1. ordered In0.25Al0.75P (P-43m, cubic), Cd substitutional on In, atomically ordered alloy: HSE06 minimum Cd–P interatomic distance in charge state 0 2.50 Å, off-centre displacement of the Cd atom at charge 0 0.06 Å, minimum Cd–P interatomic distance in charge state -1 2.52 Å, off-centre displacement of the Cd atom at charge -1 0.01 Å